First-principles data

Task: estimate the ωB97X-D3(BJ) result for the ligand-exchange pathway from RhF6 + Al(CH3)3 to Rh(CH3)F5 + Al(CH3)2F in the gas phase.
Answer: transition-state entropy at 298 K and 1 bar (relative to the separated reactants, quartet path, step 2 of 2) -140.0 J/(mol K) and zero-point contribution to the transition-state enthalpy (relative to the separated reactants, quartet path, step 2 of 2) -0.9 kJ/mol